First-principles data

Formula	Symmetry	System	Method	Remark	E_form [eV]
monoclinic SrMg8Zn4	C2/m	neutral magnesium vacancy defect (Vac_Mg) (12-fold site), relative to the pure elements, supercell of 26 atoms	r2SCAN	-	1.1
tetragonal YBiO2I2	P4mm	neutral iodine on the bismuth site (I_Bi), relative to the pure elements, supercell of 24 atoms	LDA	-	3.9
tetragonal ordered Ta1.5Nb0.5Mo	P4/mmm	neutral niobium on the tantalum site (Nb_Ta) (8-fold site), relative to the pure elements, supercell of 24 atoms	PBEsol	-	0.1
Ti2VCN2	I4mm	neutral V vacancy, 30-atom cell, from the pure elements	vdW-DF2	-	1.3
triclinic Ta2WCN2	P1	neutral tantalum vacancy defect (Vac_Ta) (6-fold site), relative to the pure elements, supercell of 36 atoms	r²SCAN+D3(BJ)-ATM+SOC	doubtful: it includes the strain energy of another functional's geometry	4.7
monoclinic GeSi6C6Sn	Cm	neutral interstitial lithium (Li_i), relative to the pure elements, supercell of 42 atoms	HSE06	doubtful: it includes the strain energy of another functional's geometry	1.5
rhombohedral CdZn5S6	R3	neutral interstitial hydrogen (H_i), relative to the pure elements, supercell of 24 atoms	LDA	-	2.0
orthorhombic Ca5Si2Bi	Fmmm	neutral bismuth vacancy defect (Vac_Bi), relative to the pure elements, supercell of 32 atoms	PET-OMAD-S (machine-learned potential)	-	3.0
tetragonal Ti2NiAl	I4/mmm	neutral nickel vacancy defect (Vac_Ni), relative to the pure elements, supercell of 32 atoms	PBEsol	doubtful: it relaxed to a cell whose proportions differ from the given one's by over 8%	1.4
rhombohedral Ag3SnSe3	R-3	neutral selenium on the tin site (Se_Sn), relative to the pure elements, supercell of 28 atoms	SevenNet-0 (machine-learned potential)	-	1.6
Sr3Bi2S4Te2	R-3m	neutral S vacancy (next to 6 Sr), 33-atom cell, from the pure elements	r²SCAN-L	doubtful: it includes the strain energy of another functional's geometry	5.1
monoclinic Al8PAs5Sb2	Cm	neutral aluminum vacancy defect (Vac_Al) (site 4 of 8), relative to the pure elements, supercell of 32 atoms	AM05	doubtful: it includes the strain energy of another functional's geometry	2.9
hexagonal ordered Ga0.75Al0.25Se	P63mc	neutral selenium vacancy defect (Vac_Se) (site 3 of 4), relative to the pure elements, supercell of 48 atoms	HSE06+D3(BJ)	doubtful: it includes the strain energy of another functional's geometry	3.5
CaMg2Ti2O7	Imm2	neutral O vacancy (site 4 of 4), 24-atom cell, from the pure elements	PBEsol	-	5.5
rhombohedral TiNb2Ru4Al	R-3m	neutral niobium on the titanium site (Nb_Ti), relative to the pure elements, supercell of 32 atoms	SevenNet-0 (machine-learned potential)	-	1.2
cubic YbNi4Au	F-43m	neutral nickel vacancy defect (Vac_Ni), relative to the pure elements, supercell of 24 atoms	AM05	doubtful: it includes the strain energy of another functional's geometry	1.4
Zr2WMoC4	P2/m	neutral Zr-on-W antisite, 32-atom cell, from the pure elements	HSE06	doubtful: it includes the strain energy of another functional's geometry	-1.9
Ca2Zn3InGa4	P-4m2	neutral Ga-on-Zn antisite (8-fold site), 30-atom cell, from the pure elements	r2SCAN	-	-0.1
rhombohedral CaMg3Bi3	R-3	neutral magnesium vacancy defect (Vac_Mg), relative to the pure elements, supercell of 28 atoms	PBEsol	-	1.4
Ti2Se3	R-3	neutral Ti vacancy (site 2 of 3), 30-atom cell, Ti-rich	PBEsol	-	2.8
orthorhombic Ti3TaGe2Si6	C222	neutral germanium vacancy defect (Vac_Ge), relative to the pure elements, supercell of 24 atoms	vdW-DF-cx	doubtful: it includes the strain energy of another functional's geometry	2.3
monoclinic CaY2ZrAs4	P2/m	neutral calcium on the zirconium site (Ca_Zr), relative to the pure elements, supercell of 32 atoms	LDA	doubtful: it includes the strain energy of another functional's geometry	0.4
trigonal ordered ZnSe0.5Te0.5	P3m1	neutral tellurium self-interstitial (Te_i), relative to the pure elements, supercell of 36 atoms	r²SCAN+D4+SOC	doubtful: it includes the strain energy of another functional's geometry	2.1
orthorhombic Pt2Pd5Al	Pbam	neutral interstitial nitrogen (N_i), relative to the pure elements, supercell of 32 atoms	PBEsol	-	1.9
rhombohedral BaSrTl2I6	R3	neutral strontium on the thallium site (Sr_Tl) (site 2 of 2), relative to the pure elements, supercell of 30 atoms	HSE06	-	-1.1
tetragonal TiNi12	I4/mmm	neutral nickel vacancy defect (Vac_Ni) (12-fold site), supercell size: 26 atoms, chemical potential limit: Ti-rich	MACE-MPA-0 (machine-learned potential)	-	1.2
monoclinic Pb4SnS4Se	C2/m	neutral interstitial oxygen (O_i), relative to the pure elements, supercell of 30 atoms	HSE06	doubtful: it includes the strain energy of another functional's geometry	-0.3
KCaAs	P4/nmm	neutral As vacancy, 24-atom cell, from the pure elements	PBEsol	-	3.6
Zr6VSb2	P31m	neutral H interstitial, 27-atom cell, from the pure elements	PBEsol	-	-0.8
monoclinic Hg2Zn2SeTe3	Pm	neutral zinc vacancy defect (Vac_Zn) (site 2 of 4), relative to the pure elements, supercell of 32 atoms	HSE06	doubtful: it includes the strain energy of another functional's geometry	2.9
ZnNbF6	P312	neutral F interstitial, 24-atom cell, from the pure elements	r2SCAN	-	-3.9
monoclinic Ba2Zr6O13	C2/m	neutral interstitial lithium (Li_i), relative to the pure elements, supercell of 42 atoms	r2SCAN	-	0.5